Calculated properties

alpha-alumina, missing aluminum atom, total spin moment of 3 μB in the +2 charge state and 2 μB in the +1 charge state by r2SCAN meta-GGA (remark: the same atoms are lower as another defect; the spin is unsure; from an extrapolated curve; such barriers missed their lab check, and real ones can be far lower) → Marcus barrier for valence-band hole capture by the +1 charge state 0.15 eV